Simulation summary

TeSe₃O [P1], at a pressure of 2 GPa by PBEsol -> electron effective mass 0.52 m_e
Ba₃Sc₂Bi₄ [C2/m], under biaxial strain of -0.75% in the (100) plane by r²SCAN -> electron effective mass 1.58 m_e
La₂GeI₂ [R-3m], at a pressure of 2 GPa by rev-vdW-DF2 (remark: doubtful: the gap is so narrow that the bands may be inverted) -> electron effective mass 0.28 m_e
K₂HgGeSe₄ [I-42m] by r²SCAN -> electron effective mass 0.45 m_e
2H-GaS, +0.75% uniaxial deformation along [11-20] by HSE06+D3 -> electron effective mass 0.49 m_e
Hf₂Zr₂S₅Se₃ [Pm], +4.5% [100]/[010] shear strain by r2SCAN+D3(BJ) -> electron effective mass 0.47 m_e
FeSbTe [P2₁/c], +0.75% uniaxial deformation along [100] by HSE06 (remark: doubtful) -> electron effective mass 0.95 m_e
Ag₃ZrF₇ [R3m] by PBEsol -> electron effective mass 0.64 m_e
NaCaPbNbO₆ [F-43m] by TPSS -> electron effective mass 0.29 m_e
cubic perovskite AgTaO₃ by mTASK -> electron effective mass 0.44 m_e
CdH12TeO9 [R3], at 3 GPa by r²SCAN -> electron effective mass 1.65 m_e
YAuO₂ [P6₃/mmc], +1.5% uniaxial deformation along [11-20] by SCAN -> electron effective mass 0.40 m_e
MgCu₂F₁₂ [P-4m2], at a pressure of 1 GPa by r2SCAN+D3(BJ) (remark: doubtful) -> electron effective mass 0.77 m_e
Cu₆V₂S₄TeSe₃ [Cm] by r²SCAN (remark: doubtful) -> electron effective mass 1.61 m_e
SrCrO₄ [Pnma] by r²SCAN -> electron effective mass 4.51 m_e
Bi₂InS₄I [C2/m], under biaxial strain of +3% in the (001) plane by r²SCAN -> electron effective mass 0.39 m_e
MgC₂ [P4₂/mnm], under biaxial strain of -1.5% in the (100) plane by r²SCAN -> electron effective mass 0.43 m_e
Ag₂ZnSiSe₂Te₂ [C2] by PBEsol (remark: doubtful: the gap is so narrow that the bands may be inverted) -> electron effective mass 0.06 m_e
ScGaAl₂N₄ [C2/m] by TASK -> electron effective mass 0.53 m_e
Si₆H₁₆O₄P₂ [P-1] by r2SCAN+D3(BJ) (remark: doubtful) -> electron effective mass 0.70 m_e
C₁₂H₈AuN₅O₃ [C2], biaxially strained by +1.5% in the (001) plane, cell otherwise fixed by r2SCAN+D3(BJ) -> electron effective mass 3.45 m_e
KRbCd2Co2Cl12 [C2] by PBEsol (remark: doubtful) -> electron effective mass 6.36 m_e
Al₃BP₄ [R3m] by PBEsol -> electron effective mass 0.35 m_e
BiTl₂FeO₆ [R3] by r²SCAN (remark: not the ground state; doubtful) -> electron effective mass 1.14 m_e
C₂₄H₁₄N₂O₂Te₂ [P2₁/c] by rVV10 (remark: doubtful: two programs disagree under rVV10) -> electron effective mass 4.89 m_e
H₂CdF₄ [C2/m], at a pressure of 2.5 GPa by LDA -> electron effective mass 0.46 m_e
InGa₃Al₄Se₈ [P3m1] by r2SCAN+D3(BJ) -> electron effective mass 0.67 m_e
ScY₂AlGaN₅ [Cm] by SOGGA (remark: doubtful) -> electron effective mass 1.00 m_e
PdSiSe₃ [C2/m], +2% uniaxial deformation along [100] by rev-vdW-DF2 -> electron effective mass 0.32 m_e
CaSnTeO₆ [P312], +1% uniaxial deformation along [1-100] by r²SCAN -> electron effective mass 0.42 m_e
InAl₄As₄Sb [I-4m2], under biaxial strain of +0.8% in the (001) plane by TASK -> electron effective mass 0.19 m_e
CsBrF₂ [R-3m] by MGGAC -> electron effective mass 1.25 m_e